DFT results

Calculations on Pb2SeS in P4/mmm with DFT (r2SCAN) yield a volume of 27.9 Å³/atom. Calculations on a neutral Si vacancy (site 1 of 3) in Ge3Si in Cm (36-atom cell) with DFT (LDA) (remark: doubtful) yield a net spin moment of the cell of 0.242 μB and a largest spin moment on one atom of 0.033 μB. Calculations on the (100) surface of PtPdGeSi in Pmn21 (7.1 Å film) with DFT (r2SCAN) yield a work function of 4.75 eV. With hybrid DFT (HSE06), we obtain for a (11-20)-oriented surface of K2PtSi2 in P-3m1 (8.6 Å slab) (remark: doubtful: the cells may differ in a second way, such as a distortion that only some of them made, so their differences needn't come from the stated change) a theoretical smallest direct gap of 0.227 eV. Calculations on the (0001) surface of β-Ge3N4 in P63/m (4.7 Å film) with DFT (PBE) yield a mean distance to the nearest neighbour of 1.800 Å, a distance between the film's outermost nuclei of 3.826 Å and a shortest distance between two atoms of 1.742 Å. Calculations on a two-dimensional crystal of WMo2S6 in Cm (thickness 1 layer) with hybrid DFT (HSE06) yield an ionization potential of 6.23 eV. Calculations on Ta3NbP4 in C2 with DFT (PBEsol) yield an energy of mixing from NbP and TaP in the I41md structure of -1.292 meV/atom. With DFT (PBE), we obtain for BiSbSeTe2 in Cm a volume of 33.7 Å³/atom. With AM05, we obtain for MgMnMo2N4 in P-3m1 a density of states within about 0.4 eV of the Fermi level of 0.303 states/eV per atom, a spin polarisation near the Fermi level of 3.09 % and a largest spin moment on one atom of 1.890 μB. Calculations on bismuth vanadate in P4/nbm with hybrid DFT (HSE06) yield a theoretical band gap of 2.28 eV. With MACE-MPA-0+D3(BJ) (machine-learned potential), we obtain for arsenic substituting for selenium in HfZr2S5Se in P3m1 (substitution level 1/4) a substitution energy of 1.93 eV. Calculations on MgCd3Cu8 in P-4m2 with DFT (PBEsol) yield a volume of 14.1 Å³/atom.